Computed values

GGA-PBEsol predicts that a random distribution of B on the N sublattice of zirconium nitride (ZrN) (#225) (12.0 defects per 100 lattice sites, i.e. 24% of the N sublattice) has a smallest nearest-neighbour separation between boron atoms of 3.25 Å, a closest B···N contact of 3.20 Å, a closest B···Zr contact of 2.29 Å, a smallest nearest-neighbour separation between nitrogen atoms of 3.14 Å, a closest N···Zr contact of 2.25 Å and a smallest nearest-neighbour separation between zirconium atoms of 3.18 Å.